| Formula | Space group | Theory | Average bond length from Sr to its 11 closest atoms [Å] |
|---|---|---|---|
| Na₃Ba₂SrAsSb₂ | Amm2, orthorhombic | HSE | 3.650 |